DFT results

orthorhombic Mg6Ag5Au [Cmmm] was studied in DFT-r2SCAN, where its bulk modulus equals 74 GPa.
trigonal V2MoSe4S2 [P3m1] was studied in DFT-HSE06, where its computed band gap equals 0.86 eV.
YTaRu2 [P4/mmm] was studied in DFT-r2SCAN, where its volume equals 17.6 Å³ per atom.
Within DFT-r2SCAN, Ca3Zn4Al7 [C2/m] is found to have a mean Bader charge (Ca) of 1.32 e, a mean Bader charge (Zn) of -1.39 e and a mean Bader charge (Al) of 0.23 e.
Within DFT-r2SCAN, HfZr2Rh [Cmcm] is found to have an interband ε2 (0.5 eV) of 87, an interband ε2 (0.75 eV) of 60, an interband ε2 (1 eV) of 45, an interband ε2 (1.25 eV) of 40, an interband ε2 (1.5 eV) of 34 and an interband ε2 (2 eV) of 25.
Within DFT-r2SCAN, tetragonal Nb4Mn5Al [P4/mmm] is found to have an absorption of a small sphere in water (400 to 700 nm) of 9.2 μm²/μm³ and an absorption of a small sphere in water (700 to 1350 nm) of 3.4 μm²/μm³.
Within r2SCAN+rVV10, monoclinic PbGeS3 [P21/c] is found to have a shear modulus of 17.7 GPa, a Young's modulus of 43.6 GPa, a Poisson ratio of 0.23, a density of 5.02 g/cm³, a hydrostatic bulk modulus of 25.7 GPa and a universal anisotropy index of 0.69. In the lab, PbGeS3 (P21/c) shows a density of 5.05 g/cm³ (monoclinic).
Within DFT-r2SCAN, rhombohedral SrRh2Sb [R-3m] is found to have a reflectance (450 nm) of 43 %, a reflectance (550 nm) of 35 %, a reflectance (633 nm) of 50 % and a reflectance (650 nm) of 51 %.